DFT results

HSE06 predicts that a nanosheet of NbOBrI has an electron affinity of 4.11 eV.
r²SCAN gives tetragonal PbCuPF (space group P4/mmm, No. 123) a density of states within about 0.2 eV of the Fermi level of 0.189 states/eV per atom and a mean Fermi velocity of 10.74 10⁵ m/s.
PBE gives tetragonal SrPbNb2O6 (space group P4/mmm, No. 123) a lattice constant a of 4.066 Å, a lattice constant c of 8.167 Å, a density of 7.091 g/cm³, a mean distance to the nearest neighbour of 2.197 Å, a shortest distance from O to its first shell of neighbours of 2.018 Å and a longest distance from O to its first shell of neighbours of 2.065 Å.
PET-OMat-S (machine-learned potential) gives orthorhombic Zr2NbGe6 (space group C222, No. 21) a bulk modulus of 119 GPa.
PBE predicts that cubic Hf3Sn (space group Fm-3m, No. 225) has a lowest optical phonon at the zone centre (negative if imaginary) of 84.74 cm⁻¹.
HSE06@PBE gives a sheet of BiSbTe3 (+0.8% biaxial strain in its plane) an electron affinity of 4.16 eV.
LDA predicts that Heusler MnFe2Al (space group Fm-3m, No. 225) (remark: not the ground state) has a volume of 10.6 Å³ per atom.
PBE gives rhombohedral Cd5Hg3S7Se (space group R3m, No. 160) (+4.5% uniaxial deformation along [0001], cell otherwise fixed) an energy relative to the unstrained cell of 13.60 meV/atom and a uniaxial stress, positive in tension of 3.543 GPa.
PBEsol predicts that triclinic CuMnO2 (space group P-1, No. 2) (biaxially strained by +2.4% in the (100) plane, cell otherwise fixed) has a magnetic moment of 0.00 μB per atom.
PBEsol gives trigonal Li2AgHF2 (space group P-3m1, No. 164) a volume of 9.9 Å³ per atom.
RPBE predicts that Mn3O2F4 (space group Pmn21) has a magnetic moment of 1.44 μB per atom.
PET-OMAD-S+D3(BJ) (machine-learned potential) gives Ga2AlP3 (space group I-4m2) (on the lattice of Ga2AlAs3) an elastic constant C44 of 52.15 GPa, a Poisson's ratio (Hill average) of 0.173, a longitudinal speed of sound in a polycrystal of 5.729 km/s, a transverse speed of sound in a polycrystal of 3.601 km/s and an elastic Debye temperature of 420.6 K.
HSE06@PBE predicts that trigonal W2Se3Te (space group P-3m1, No. 164) has a calculated smallest direct gap of 1.422 eV.
GFN1-xTB (tight binding) predicts that HfTi3O8 (space group Cm) (-2.25% biaxial strain in the (001) plane) has a volume of 10.9 Å³ per atom.
PBE predicts that cubic CrFe12Si3 (space group Pm-3m, No. 221) has a lattice constant a of 5.613 Å.
PET-OMat-S (machine-learned potential) predicts that ScTaMo4 (space group F-43m) has a shear modulus (Hill average) of 57.82 GPa, a Young's modulus (Hill average) of 158.0 GPa, an elastic constant C11 of 261.3 GPa, an elastic constant C12 of 164.1 GPa and an elastic constant C44 of 64.94 GPa.
SevenNet-0 (machine-learned potential) predicts that SD-Li2PNO2 (ε_biax = +3% in the (010) plane) has an energy relative to the unstrained cell of 9.469 meV/atom and a mean in-plane stress, positive in tension of 4.937 GPa.
PBEsol gives MnCoSn2 (space group Fm-3m) (remark: not the ground state) a volume of 15.7 Å³ per atom.
PBEsol predicts that monoclinic B6N5As (space group Cm, No. 8) has a volume of 7.0 Å³ per atom.
CHGNet 0.3.0 (machine-learned potential) gives cubic ZrCoBi (space group F-43m, No. 216) (biaxially strained by +4.5% in the (110) plane, cell otherwise fixed) an energy relative to the unstrained cell of 58.20 meV/atom and a mean in-plane stress, positive in tension of 8.535 GPa.
LDA gives orthorhombic Ni10Zn3Si3 (space group Amm2, No. 38) (biaxially strained by +1.5% in the (010) plane, cell otherwise fixed) a density of states within about 0.4 eV of the Fermi level of 0.538 states/eV per atom.
LDA predicts that a nanosheet of Mo2S3Se (remark: doubtful) has an ionization energy of 5.80 eV.
PBE+U gives orthorhombic EuRu2C2 (space group Fddd, No. 70) a volume of 14.1 Å³ per atom.
GLLB-SC gives Mo2S3Te (space group P3m1) (-0.5% uniaxial strain along [11-20]) a calculated band gap of 0.32 eV.
HSE06 predicts that MnZnS2 (space group Cm) (+1% biaxial strain in the (001) plane, other dimensions held) has a calculated band gap of 2.95 eV.
optB88-vdW gives cubic rhenium trioxide (space group Pm-3m, No. 221) (remark: without LO-TO splitting) a highest zone-center phonon of 709 cm⁻¹.
LDA predicts that trigonal Ga4TeSe3 (space group P-3m1, No. 164) (P-3m1-type order, 0% pairs of dissimilar atoms) has a volume of 24.8 Å³ per atom.
HSE06@PBE gives monoclinic sodium hydroxide (+1.6% uniaxial deformation along [001]) a calculated smallest direct gap of 4.539 eV.
MACE-MPA-0 (machine-learned potential) gives tetragonal CaAl2HfO6 (space group P4/mmm, No. 123) a volume of 10.0 Å³ per atom.
PBE+D3 gives SnGe9 (space group Imm2) (remark: doubtful) a density of states within about 0.2 eV of the Fermi level of 0.039 states/eV per atom.
PET-MAD-S 1.6 (machine-learned potential) predicts that hexagonal cesium bromide (space group P63/mmc, No. 194) has a shear modulus (Hill average) of 2.96 GPa, a Young's modulus (Hill average) of 7.96 GPa, an energy relative to the CsCl type structure of 61.29 meV/atom and a Poisson's ratio (Hill average) of 0.343. Measurements on CsBr (Pm-3m) find a Young's modulus of 22 GPa and a Poisson's ratio of 0.263 (298 K, adiabatic, Hill average of single-crystal elastic constants, ultrasonic). Measurements on CsBr (cubic, Pm-3m) find a shear modulus of 8.8 GPa (polycrystal, 293 K).
r²SCAN+rVV10 predicts that rhombohedral ScGeSbTe4 (space group R3m, No. 160) has a formation energy of -0.55 eV per atom.